With PBEsol (partly with r²SCAN force constants) + T-matrix and Boltzmann transport, we obtain for a H_i center in 4H-SiC (4H structure, charge state -1, defect density 1e20 cm^-3, orientationally averaged, electron-phonon scattering not included) (remark: the same calculation in r2SCAN missed its lab check on dopants that give free carriers; the defect's scattering is probably a little low) a lattice thermal conductivity (T = 300 K, boundary mean free path Λb = 20 nm) of 26.6 W/(m·K), a lattice thermal conductivity (T = 300 K, boundary mean free path Λb = 100 nm) of 62.7 W/(m·K) and a lattice thermal conductivity (T = 300 K, boundary mean free path Λb = 1000 nm) of 136 W/(m·K).